Computed values

The (40-1) surface of AlTaO4 (space group C2/m) (ending in 2 O over Ta, from the bulk band edges) was studied in DFT (r2SCAN), where its valence band maximum below the vacuum level equals 7.75 eV.
Within r2SCAN+rVV10 with HSE06 band edges, substitutional F on the Te site (F_Te) in Al2TeSe2 (space group I41md) is found to have an unpaired electron number in the q = +1 state of 0.00, an unpaired electron number in the q = 0 state of 1, an unpaired electron number in the q = -1 state of 0.00 and an unpaired electron number in the q = -3 state of 0.00.
Within r2SCAN with HSE06 band edges, interstitial Sr in Sr4Ta2O9 (space group P63/m) (remark: further charges may be stable) is found to have an unpaired electron number in the q = +2 state of 0.00, an unpaired electron number in the q = +1 state of 1 and an unpaired electron number in the q = 0 state of 0.00.
The (100) face of Al8Ge (space group I4/mmm) (terminated by a half layer of Al2Ge, with 3 Al beneath) was studied in DFT (r2SCAN), where its vacuum work function equals 4.23 eV.
The (100) face of tetragonal perovskite TiSnO3 (space group P4mm) (terminated by a half layer of SnO, with TiO2 beneath) was studied in DFT (r2SCAN), where its average surface stress (fxx + fyy)/2 (positive in tension) equals 1.9 N/m.
Substitutional C on the As site (C_As) in RhAs2 (space group P21/c) (site 4e at 0.16 0.13 0.82) was studied in r2SCAN with HSE06 band edges, where its (0/−1) level relative to the valence band maximum equals 0.01 eV and its (0/−1) level's depth below the conduction band minimum equals 0.72 eV.
Ba3SrZn2 (space group P4mm) was studied in r2SCAN+rVV10, where its formation energy per atom equals -0.14 eV per atom.
Within r2SCAN with HSE06 band edges, a S self-interstitial (S_i) in ordered Mg0.5Zn0.5S (space group Pmc21) is found to have an unpaired electron number in the q = +2 state of 0.00, an unpaired electron number in the q = +1 state of 1, an unpaired electron number in the q = 0 state of 0.00 and an unpaired electron number in the q = -2 state of 0.00.
Within hybrid DFT (HSE06), a Ge–Mg defect pair (Ge_Si–Mg_Si) in β-Si3N4 (space group P63/m) (remark: Ge_Si–Mg_Si(-2) is lower with its parts further apart; Ge_Si–Mg_Si(-4) has rearranged away from the named sites; some electrons of Ge_Si–Mg_Si(-4) may be the host's own; Ge_Si–Mg_Si(-4) may not be converged) is found to have a (−2/−4) level relative to the valence band maximum of 5.36 eV and a (−2/−4) level's depth below the conduction band minimum of 0.42 eV.
The (001) face of UTe4Br5 (space group P-1) (Br-terminated, with Te beneath) was studied in r2SCAN+rVV10, where its Br surface-atom displacement along the outward normal, referenced to the slab center equals 0.04 Å.
Within hybrid DFT (HSE06), the (0001) face of NaBS2 (space group R-3c) (NaBS2-terminated, with NaBS2 beneath, from the bulk band edges) is found to have an E_vac − E_CBM of 2.38 eV.
The neutral Ca vacancy (V_Ca) in bilayer ruthenate Ca3Ru2O7 (site 8b at 0.19 0.24 0.12, Ca-rich) was studied in DFT (r2SCAN), where its defect formation energy equals 5.89 eV.
Within r2SCAN+rVV10, the (100) face of K(NH3)2NH2 (space group C2221) (terminated by a half layer of K, with 2 H beneath, from the bulk band edges) is found to have an E_vac − E_CBM of 0.23 eV.
A random alloy of Ta1.875Ru1.125N5 (space group Cmcm) was studied in DFT (r2SCAN) (remark: One of its two starts of the spins gave no result, and may have been far lower, so its energies are only upper limits), where its formation energy per atom equals -0.48 eV per atom.
Within r2SCAN+rVV10, the (001) face of CuP15 (space group P-1) (P-terminated, with 2 P beneath) is found to have a cleavage energy per unit area of 26.3 meV/Å^2 and an average surface stress (fxx + fyy)/2 (positive in tension) of 0.1 N/m.
Substitutional Cl on the O site (Cl_O) in SrBiO3 (space group C2/c) (site 8f at 0.08 0.23 0.06) was studied in r2SCAN with HSE06 band edges (remark: further charges may be stable), where its (+1/−1) level relative to the valence band maximum equals 1.10 eV and its (+1/−1) level's depth below the conduction band minimum equals 0.28 eV.
Within DFT (r2SCAN), the (010) surface of SrPt2S4 (space group P21/m) (ending in half a plane of PtS2 over SrPtS2) is found to have an average surface stress (fxx + fyy)/2 (positive in tension) of 0.5 N/m.
Substitutional Zr on the La site (Zr_La) in α-La2WO6 (site 2a at 0 0.04 0) was studied in r2SCAN with HSE06 band edges (remark: further charges may be stable), where its zero-phonon energy for hole capture at a centre of charge 0 equals 3.43 eV, its relaxation energy for hole capture in charge state 0 equals 0.96 eV, its average vibrational quantum for hole capture by a center of charge 0 equals 72 meV, its lower bound on the electron–phonon coupling strength (Huang–Rhys S) for hole capture at defect charge 0 equals 13.3, its classical activation energy for non-radiative capture of a hole by the defect with charge 0 equals 1.59 eV and its vertical emission energy for radiative hole capture by the 0 state equals 2.47 eV.
A Si-on-Zn antisite (Si_Zn) in chalcopyrite ZnSiAs2 (in the growth that favours it most) was studied in r2SCAN with HSE06 band edges, where its E_form (EF at midgap) equals 1.68 eV.
The (0001) face of Mn2GeC (space group P63/mmc) (terminated by a half layer of Ge, with Mn beneath) was studied in DFT (r2SCAN), where its μ_loc (topmost Mn atoms) equals 2.33 Bohr magnetons.
The Cd vacancy (V_Cd) in ordered Hg0.4Cd0.4Zn0.2Se (space group I-4m2) was studied in hybrid DFT (HSE06), where its (+2/0) level relative to the valence band maximum equals 0.38 eV, its (+2/0) level's depth below the conduction band minimum equals 0.40 eV, its (0/−2) level relative to the valence band maximum equals 0.46 eV and its (0/−2) level's depth below the conduction band minimum equals 0.33 eV.
Within r2SCAN with HSE06 band edges, the Mg vacancy (V_Mg) in orthorhombic cordierite Mg2Al4Si5O18 (in the growth that favours it most) (remark: further charges may be stable) is found to have an E_form (EF at midgap) of 2.28 eV.
The (100) face of LaTmO3 (space group Pnma) (terminated by 2 O, with LaO beneath) was studied in DFT (r2SCAN), where its O surface-atom displacement along the outward normal, referenced to the slab center equals -0.37 Å.
The (10-10) face of 6H-Ba4Ta2O9 (space group P63/m) (terminated by 2 Ba (out of Ba2Ta2), with 2 O, O, O, 2 Ta (out of Ba2Ta2) and 2 O beneath, from the bulk band edges) was studied in hybrid DFT (HSE06), where its E_vac − E_CBM equals -0.78 eV.
Within DFT (r2SCAN), the (110) surface of Pt5P2 (space group C2/c) (ending in P over Pt) is found to have a vacuum work function of 5.27 eV.
The (001) face of yavapaiite-type BaSn(PO4)2 (terminated by a half layer of Ba, with O beneath, from the bulk band edges) was studied in hybrid DFT (HSE06), where its valence band maximum below the vacuum level equals 5.23 eV.
The (001) face of ZrP2S8 (space group P-4n2) (S-terminated, with a half layer of S, P and S beneath) was studied in r2SCAN+rVV10, where its average surface stress (fxx + fyy)/2 (positive in tension) equals -0.1 N/m.
FeNbTe5 (space group P21/m) was studied in r2SCAN+rVV10, where its calculated Eg (1L) equals 0.00 eV.
Mg on Zr's site next to Sc on Zr's site in monoclinic ZrO2 (space group P21/c) was studied in hybrid DFT (HSE06), where its pair binding energy (positive if bound) for Fermi energy at mid-gap equals -0.30 eV and its pair binding energy (positive if bound) for Fermi energy at the conduction band edge equals -0.30 eV.
Within r2SCAN+rVV10 with HSE06 band edges, F on S's site in 3R-MoSeS (space group R3m) is found to have a (+1/0) level relative to the valence band maximum of 0.76 eV, a (+1/0) level's depth below the conduction band minimum of 0.60 eV, a (0/−1) level relative to the valence band maximum of 1.26 eV and a (0/−1) level's depth below the conduction band minimum of 0.10 eV.
dolomite-type MnSn(BO3)2 was studied in r2SCAN+U, where its Mn spin moment magnitude (with SOC) equals 4.33 Bohr magnetons.
Within DFT (r2SCAN), the neutral Ca vacancy (V_Ca) in CaRu2As2 (space group I4/mmm) (Ca-rich) is found to have a defect formation energy of 3.07 eV.